Simulation summary

We ran PBEsol+SOC on Fe5Ir (Cmmm) and found that its density of electronic states g(E) within roughly 0.2 eV on either side of the Fermi level is 0.822 states/eV per atom, its largest local spin magnetic moment μ_spin is 2.597 μ_B and its maximum absolute local orbital moment is 0.086 μ_B.
We ran HSE06 on Ga3AlNAs3 (Pmm2) and found that its density of electronic states g(E) within roughly 0.2 eV on either side of the Fermi level is 0.014 states/eV per atom.
When Rh3Ir (Pm-3m) is calculated with r²SCAN, the density of electronic states g(E) within roughly 0.2 eV on either side of the Fermi level is 1.217 states/eV per atom and the mean Fermi velocity ⟨v_F⟩ is 5.292 10⁵ m/s.
We ran r²SCAN on Zn3Cu (I4/mmm) and found that its density of electronic states g(E) within roughly 0.2 eV on either side of the Fermi level is 0.212 states/eV per atom and its mean Fermi velocity ⟨v_F⟩ is 11.90 10⁵ m/s.